DFT results

1. Co2Ni2Si3Ge (P1), 2 + 2 superlattice: MS2 density of states within about 0.4 eV of the Fermi level 0.286 states/eV per atom
2. Nb3CN2 (P-6m2): DFT-PBEsol density of states within about 0.4 eV of the Fermi level 0.381 states/eV per atom
3. rock-salt hafnium carbide: DFT-PBEsol density of states within about 0.4 eV of the Fermi level 0.150 states/eV per atom
4. TiVMo2N4 (P-6m2), superlattice, 1/1 stacking: DFT-PBEsol density of states within about 0.4 eV of the Fermi level 0.325 states/eV per atom
5. SnPbP2 (P2/m), superlattice, 1/1 stacking: DFT-PBE density of states within about 0.4 eV of the Fermi level 0.163 states/eV per atom
6. SiMoN2 (P63/mmc): PW91 density of states within about 0.4 eV of the Fermi level 0.287 states/eV per atom
7. 6R-tantalum diselenide: DFT (r2SCAN) density of states within about 0.4 eV of the Fermi level 0.517 states/eV per atom
8. ZrSnSe2S2 (Cmmm), superlattice, 1/1 stacking: SCAN density of states within about 0.4 eV of the Fermi level 0.112 states/eV per atom
9. MnFeNi2 (I4/mmm): DFT (r2SCAN) density of states within about 0.4 eV of the Fermi level 0.616 states/eV per atom, spin polarisation near the Fermi level -54.58 %, largest spin moment on one atom 3.663 μB
10. Ag3Au3InSn (P3m1), superlattice, 2/2 stacking: DFT (LDA) (remark: doubtful: the average over energy may be far from the value at the Fermi level itself, and can even change the other way) density of states within about 0.4 eV of the Fermi level 0.304 states/eV per atom
11. TiNbCuRuAl4 (P-4m2), 2 + 2 superlattice: revPBE density of states within about 0.4 eV of the Fermi level 0.664 states/eV per atom
12. ordered AgGaSe0.5S0.5Te (P3m1), superlattice, 1/1 stacking: DFT-PBEsol density of states within about 0.4 eV of the Fermi level 0.369 states/eV per atom
13. TiHfCN (P4/mmm): SCAN density of states within about 0.4 eV of the Fermi level 0.296 states/eV per atom
14. TaWN2 (P-6m2): PW91 density of states within about 0.4 eV of the Fermi level 0.401 states/eV per atom
15. ordered Hf0.5Zr0.5TaSe4 (P2/m): rev-vdW-DF2 density of states within about 0.4 eV of the Fermi level 0.404 states/eV per atom
16. LuAuGe (P63mc): rev-vdW-DF2 density of states within about 0.4 eV of the Fermi level 0.174 states/eV per atom
17. Rh (Fm-3m): DFT (LDA) density of states within about 0.4 eV of the Fermi level 1.290 states/eV per atom
18. HfTiSiGe (Pm): r2SCAN+rVV10 density of states within about 0.4 eV of the Fermi level 0.329 states/eV per atom
19. ZnCdTi2C2Se2 (Pmm2), 2 + 2 superlattice: DFT (r2SCAN) density of states within about 0.4 eV of the Fermi level 0.106 states/eV per atom
20. CrFe (P4/mmm), 3 + 3 superlattice: DFT-PBEsol density of states within about 0.4 eV of the Fermi level 0.917 states/eV per atom, spin polarisation near the Fermi level 6.27 %, largest spin moment on one atom 2.411 μB, Drude plasma energy (mean over directions) 4.193 eV, Drude plasma energy (in the basal plane) 4.365 eV, Drude plasma energy (along c) 3.826 eV
21. HfZrCN (P3m1), superlattice, 3/3 stacking: DFT (r2SCAN) density of states within about 0.4 eV of the Fermi level 0.222 states/eV per atom
22. ZrVRe (Imma): DFT (LDA) density of states within about 0.4 eV of the Fermi level 0.690 states/eV per atom
23. Cu3TeSe (P4mm), superlattice, 1/1 stacking: DFT (r2SCAN) density of states within about 0.4 eV of the Fermi level 0.388 states/eV per atom
24. AuCuSn (I4/mmm): DFT (LDA) density of states within about 0.4 eV of the Fermi level 0.312 states/eV per atom